Within HSE06 ΔSCF on r2SCAN geometries, an O atom (neighbours Ga at 1.82 Å (which has 5 O), Ga at 1.85 Å (4 O), In at 2.47 Å (6 O); 2.35 Å from the defect) at an O vacancy with one H 2.8 Å away (charge -1; as H on metal; the missing O was bonded to 3 In; the metals nearest to the vacant site are In at 1.6 Å, In at 1.8 Å, In at 2.3 Å, In at 3.2 Å and Ga at 3.6 Å) in amorphous indium gallium zinc oxide with an atomic ratio of In:Ga:Zn = 3:1:1 (remark: not checked against measurements; a learned potential made the glass; it may ionize in a larger cell; metals trap two of the electrons, and in HSE06 such forms are almost never as stable as charge +1; without the cell's charged background, about 0.2 eV higher per unit of positive charge) is found to have an O 1s core-level binding energy shift relative to the O average in the defect-free film of -0.15 eV.